compound & symmetry & theory & average Au-site bond length (14 nearest neighbors) [Å] \\
\hline
Nb4Au & #12 & r2SCAN & 3.056 \\